Simulation summary

GGA-PBEsol predicts that Ir<sub>3</sub>Mn<sub>2</sub>CrTi<sub>6</sub> (space group No. 65) has an electronic density of states near the Fermi level (within about 0.4 eV) of 0.589 states/eV per atom and an E<sub>mix</sub> (ref. Ti<sub>6</sub>CrMn<sub>5</sub> and Ti<sub>6</sub>CrIr<sub>5</sub>, both Cmmm) of -117.8 meV atom⁻¹.
rVV10 predicts that a neutral O interstitial in BaMoSbO6 (space group P312) (27-atom cell, from the pure elements) (remark: doubtful: it includes the strain energy of another functional's geometry) has a defect formation enthalpy ΔH<sub>f</sub> of -0.8 eV.
r²SCAN predicts that a sheet of GaAlSeS (space group P3m1) (1 layer) has a computed minimum vertical band gap of 3.117 eV.
HSE gives AgScFr<sub>2</sub>Cl<sub>6</sub> (space group No. 225) a computed energy gap of 5.0 eV.
r²SCAN gives Sn3GeC4 (space group Cm) a heat of formation of 0.7 eV/atom.
r²SCAN predicts that Al<sub>8</sub>Ni<sub>4</sub>Pt<sub>2</sub>IrCu (space group No. 12) has an electronic density of states near the Fermi level (within about 0.4 eV) of 0.395 states/eV per atom and an E<sub>mix</sub> (ref. IrPtNi<sub>2</sub>Al<sub>4</sub> and CuPtNi<sub>2</sub>Al<sub>4</sub>, both R-3m) of 2.018 meV atom⁻¹.
MACE-MPA-0 (machine-learned potential) gives CaSr<sub>2</sub>AsPO<sub>8</sub> (space group No. 160) a heat of formation of -2.7 eV/atom.
r²SCAN predicts that the In<sub>4</sub>Ag (110) surface (space group No. 139) (7.0 Å thick layer) has a workfunction of 4.1 eV.
HSE gives In<sub>6</sub>Co<sub>4</sub>Ca (space group No. 121) an electronic density of states near the Fermi level (within about 0.4 eV) of 0.248 states/eV per atom, a spin polarisation of the electronic states near the Fermi level of -12.92 % and a largest atomic spin magnetic moment of 1.919 μ_B.
DFT-LDA predicts that a neutral copper monovacancy in Heusler CuNi<sub>2</sub>Sb (32-atom cell, μ<sub>i</sub> = μ<sub>i</sub>(pure element)) (remark: doubtful: it includes the strain energy of another functional's geometry) has a defect formation enthalpy ΔH<sub>f</sub> of 0.4 eV.
HSEsol predicts that the (100) surface of SrMnPdAs2 (space group I-4m2) (4.2 Å film) (remark: doubtful: this k-mesh is coarse for a metal) has a workfunction of 4.8 eV.
DFT-LDA gives a neutral magnesium monovacancy in AlGa<sub>6</sub>Mg (space group No. 123) (simulation box of 32 atoms) an electronic density of states near the Fermi level (within about 0.4 eV) of 0.381 states/eV per atom.
MACE-MPA-0 (machine-learned potential) gives In<sub>3</sub>GaZn<sub>8</sub>La<sub>3</sub> (space group No. 1) (close dopant pair) an E(pair) − E(isolated defects) of 0.076 eV.
r²SCAN predicts that the PtLa<sub>2</sub>Se (11-20) surface (space group No. 194) (8.2 Å thick layer) has an average nearest-neighbor distance ⟨d<sub>NN</sub>⟩ of 2.879 Å, a slab thickness between the outermost nuclei of 6.415 Å and a min. internuclear distance of 2.816 Å.
HSE predicts that MnAl11Au (space group Cm) has an electronic density of states near the Fermi level (within about 0.4 eV) of 0.341 states/eV per atom.
GGA-PBEsol predicts that S substituting for O (4-fold site) in Zr3SiO8 (space group I-42m) (1 in 32) has a ΔE<sub>sub</sub> of 4.3 eV.